First-principles data

1. Pbcn Hf₀.₅Zr₀.₅O₂ (100) slab in vacuum (6 cation layers), indices based on a 4.9 × 5.7 × 5.2 Å unit cell, layered Hf/Zr ordering, 1 adsorbed H₂O per face, 30 Å² surface cell: LDA on r2SCAN+rVV10 geometries (remark: the same calculation in r2SCAN+rVV10 missed its lab check) γ_surf (mean of both faces, relative to the crystal and free H2O at 0 K) 0.86 J/m², mean H₂O uptake energy per molecule, relative to the adsorbate-free film (negative if downhill) -2.225 eV
2. free-standing ZrO₂ slab (parent phase: tetragonal P42/nmc, orientation: (110), cation layers: 6), indexed using lattice parameters 3.6, 3.6 and 5.2 Å, applied biaxial strain of -3%, nothing adsorbed: one-shot HSE06 on r2SCAN+rVV10 orbitals and geometries (remark: not checked against measurements; it may have no barrier to the lower form; only metastable) γ_surf (mean of both faces, relative to the equally strained crystal) 1.56 J/m², relative energy (unstrained monoclinic P21/c bulk taken as zero) 580.8 meV per cation
3. a free-standing (100) film of 7 cation layers cut from monoclinic (P21/c) HfO2, bare: LDA on r2SCAN+rVV10 geometries (remark: not checked against measurements) γ_surf (mean of both faces) 2.29 J/m², ΔE_tot w.r.t. the bulk P21/c phase 556.1 meV per cation, magnitude of the vacuum-level offset between the two faces 0.19 eV
4. ScSi in Cmcm, (010) surface, outer planes as cut: Sc/Si/Si/Sc at depths of 0.0/0.6/2.2/2.7 Å, axes: 4.0 × 9.9 × 3.7 Å: optB88-vdW//rev-vdW-DF2 (remark: not checked against measurements) γ_surf 1.31 J/m²